According to r2SCAN meta-GGA, Na3WN3 (Cc) (remark: without LO-TO splitting) has a highest phonon wavenumber at q = 0 (without LO–TO splitting) of 1002 1/cm.
According to r2SCAN+U, Sr2BiVO6 (Cmc2_1) (remark: without LO-TO splitting) has a highest phonon wavenumber at q = 0 (without LO–TO splitting) of 849 1/cm.
At the HSE06 hybrid DFT level, KTbO2 (R-3m) (remark: without LO-TO splitting) shows a highest phonon wavenumber at q = 0 (without LO–TO splitting) of 481 1/cm.
At the r2SCANh level, KBa4Bi3O (I4/mcm) (remark: without LO-TO splitting) shows a highest phonon wavenumber at q = 0 (without LO–TO splitting) of 293 1/cm.
According to r2SCAN0, Rb3TlBe2F8 (P-3m1) (remark: without LO-TO splitting) has a highest phonon wavenumber at q = 0 (without LO–TO splitting) of 912 1/cm.
At the r2SCAN meta-GGA level, Tl3TaO4 (Imm2) (remark: without LO-TO splitting) shows a highest phonon wavenumber at q = 0 (without LO–TO splitting) of 846 1/cm.
At the r2SCAN+U level, cobalt gallate (Fd-3m) (remark: without LO-TO splitting) shows a highest phonon wavenumber at q = 0 (without LO–TO splitting) of 712 1/cm.
At the HSE06 hybrid DFT level, Zn2SiO4-III (Pnma) (remark: without LO-TO splitting) shows a highest phonon wavenumber at q = 0 (without LO–TO splitting) of 1035 1/cm.
According to r2SCAN+rVV10, Na2In2GeSe6 (Cc) (remark: without LO-TO splitting) has a highest phonon wavenumber at q = 0 (without LO–TO splitting) of 301 1/cm.
At the r2SCAN+rVV10 level, BaAu2SnS4 (C222_1) (remark: without LO-TO splitting) shows a highest phonon wavenumber at q = 0 (without LO–TO splitting) of 352 1/cm.
According to r2SCAN meta-GGA, Gd5C2Cl9 (P21/c) (remark: without LO-TO splitting) has a highest phonon wavenumber at q = 0 (without LO–TO splitting) of 1195 1/cm.
According to r2SCANh, B-niobium pentoxide (C2/c) (remark: without LO-TO splitting) has a highest phonon wavenumber at q = 0 (without LO–TO splitting) of 956 1/cm. Experiment gives it a highest zone-centre phonon of 935 cm⁻¹ (B, 298 K).